Computed values

Q: What does optB88-vdW//r2SCAN+rVV10 give for the reaction Ru(EtCp)2 → C14H17Ru* + H* (by C-H scission; Ru(EtCp)2 = bis(ethylcyclopentadienyl)ruthenium) at a full inhibitor layer of 1,3-dimethylimidazol-2-ylidene (bound by IMe → C5H7N2* + ½ H2; 3.4 per nm²), less one molecule per cell, on bare Cu(111) (1.48 nm² cell) (remark: not checked against measurements)?
A: The energy of the adsorbed products relative to the separated reactants is 0.12 eV.